Computed values

MnHfSe3 (Ama2) by r²SCAN+SOC → orbital magnetic moment of manganese with spins along c 0.015 μB, Mn orbital moment for magnetization along [130] 0.017 μB
Mg5Rh2Au (Pbam), 197Au Mössbauer spectrum by DFT-r2SCAN → Mössbauer quadrupole splitting of gold 0.96 mm/s, EFG V_zz (Au) 8.44 ×10²¹ V/m², EFG asymmetry parameter η at the Au site 0.65
Ni14PdPt (Amm2) by DFT-r2SCAN → EFG asymmetry parameter η at the Pd site 0.23, EFG V_zz (Pt) -3.23 ×10²¹ V/m², EFG asymmetry parameter η at the Pt site 0.42
C2/m CuAl(11-2) on Pnma LaAsTe(101) by r²SCAN+rVV10 with HSE06 band edges (remark: this method failed a lab check: a barrier's change between two metals on one substrate) → hole barrier height 0.32 eV